Computed values

We ran HSE06 on ordered PbS0.2Se0.8 (Immm) and found that its cell volume per atom is 28.8 Å^3/atom.

We ran r2SCAN on Cd substituting for Al in Nb2Mo2AlC3 (P63/mmc) (25% Cd) and found that its near-Fermi-level density of states (DOS, window half-width ≈ 0.4 eV) is 0.417 states/eV per atom.